Calculated properties

We ran Stillinger-Weber (force field) on Hg4ZnSe5 (R3m) and found that its minimum optical phonon frequency ω_min at the Γ point (imaginary modes negative) is 24.99 cm-1.